First-principles data

formula	system	method	remark	result
surface reaction SiH2I2(ads) → SiH2I(ads) + I(ads) on Ni/Si-terminated NiSi(111) initially covered with PF3 at 2.6 per nm²	slab cell with a surface area of 1.16 nm²	rev-vdW-DF2	this method missed its lab check on clean surfaces' barriers; the layer rearranges into a higher form than its reference, and a lower one may exist; any barrier to entering the layer is left out	apparent activation energy relative to the gas-phase reactant 0.07 eV
(CH3)2NNH2(ads) → CH3N(CH2)NH2(ads) + H(ads) on Mo(110) at a PF3 precoverage of 3.6 nm⁻²	slab cell with a surface area of 1.12 nm²	optB88-vdW//rev-vdW-DF2	the same calculation in rev-vdW-DF2 missed its lab check on clean surfaces' barriers; any barrier to entering the layer is left out	apparent activation energy relative to the gas-phase reactant -1.61 eV
Rh(acac)3* → Rh(CH3C(O)CHC(CH2)O)(acac)2* + H* on O-modified Rh(211) (O coverage 5.6 nm⁻²)	1.78 nm² cell, acac: acetylacetonate	RPBE//rev-vdW-DF2	any barrier to entering the layer is left out	apparent activation energy relative to the gas-phase reactant 1.73 eV
HCOOH* → COOH* + H* on Ru(0001) at an hfac precoverage of 1.3 nm⁻²	1.59 nm² cell, hfac: hexafluoroacetylacetonate	optB88-vdW//rev-vdW-DF2	the same calculation in rev-vdW-DF2 missed its lab check on clean surfaces' barriers; any barrier to entering the layer is left out	apparent activation energy relative to the gas-phase reactant -0.66 eV
the reaction HCHO* → CH2* + O* on Ir(111) precovered with 1.9 hfac per nm²	1.61 nm² cell, hfac: hexafluoroacetylacetonate	RPBE//rev-vdW-DF2	any barrier to entering the layer is left out	apparent activation energy relative to the gas-phase reactant 1.37 eV
Si2H6* → 2 SiH3* reaction on silicon-terminated tetragonal MoSi2(112) precovered with 6.5 bromine atoms per nm²	slab cell with a surface area of 1.24 nm²	r2SCAN+rVV10//rev-vdW-DF2	the same calculation in rev-vdW-DF2 missed its lab check on clean surfaces' barriers; the layer has a lower arrangement that the search missed; the surface itself rearranges; DFT didn't follow the whole path	apparent activation energy relative to the gas-phase reactant 1.37 eV; change in transition-state energy from the clean surface, with both energies relative to the gas 1.23 eV
reaction Ti(CH3)2Cp2* → Ti(CH3)2(Cp)* + (Cp)* on Si-terminated C54-TiSi2(111) precovered with 8.8 Si per nm²	slab cell with a surface area of 1.82 nm²	r2SCAN+rVV10//rev-vdW-DF2	the same calculation in rev-vdW-DF2 missed its lab check on clean surfaces' barriers; the search may have missed a lower arrangement of the layer	apparent activation energy relative to the gas-phase reactant 0.57 eV
the reaction Co(iPr-dad)2* → Co(CH3CH(CH3)NCHCNCH(CH3)CH3)(iPr-dad)* + H* on Co/Si-terminated CoSi(100) precovered with 5.1 Cl per nm²	1.56 nm² cell, iPr-dad: 1,4-diisopropyl-1,4-diazabutadiene	RPBE//rev-vdW-DF2	the barrier may be far too high, as the path may not begin at the reactant's lowest pose; any barrier to entering the layer is left out	apparent activation energy relative to the gas-phase reactant 2.14 eV
reaction AlH3(N(CH3)3)* → AlH2(N(CH3)3)* + H* on Al/Sc-terminated Al3Sc(111) precovered with 3.4 N(CH3)2 per nm²	slab cell with a surface area of 1.16 nm²	RPBE//rev-vdW-DF2	the layer rearranges into a higher form than its reference, and a lower one may exist	apparent activation energy relative to the gas-phase reactant 1.19 eV